Calculated properties

Formula, System, Theory, Remark, Result
(2×1)-reconstructed Si(100) carrying one H on every dimer atom, "etch step (*Si)2(*SiH)SiH + H2O(g) + NH3(g) → (*Si)2(*SiH)Si(OH) + H2(g) + NH3(g) (H2O replacing H, with NH3 as the proton's relay), A = 1.18 nm² per surface cell", ωB97M-V//r²SCAN+rVV10, r2SCAN+rVV10 missed its lab check on barriers; the saddle may be that of another motion, "E_a from the adsorbed state 0.91 eV; transition-state energy relative to the separated reactants 0.21 eV; reverse barrier from the adsorbed products 1.21 eV; maximum energy climb along the path through desorption, from any state to a later one 0.98 eV"
amorphous SiO2 with 4.1×10¹⁴ OH/cm², "reaction O-H* + SiMe2(C2H4CF3)(NMe2) → O-SiMe2(C2H4CF3)* + HNMe2 (SiMe2(C2H4CF3)(NMe2) = (dimethylamino)dimethyl(3,3,3-trifluoropropyl)silane), slab cell with a surface area of 1.45 nm²", ωB97M-V//r²SCAN+rVV10, r2SCAN+rVV10 missed its lab check on barriers; one patch of a glass that a learned potential made; the saddle may be that of another motion; the slab has a lower form, activation barrier relative to the adsorbed state 0.44 eV; transition-state energy relative to the separated reactants -0.67 eV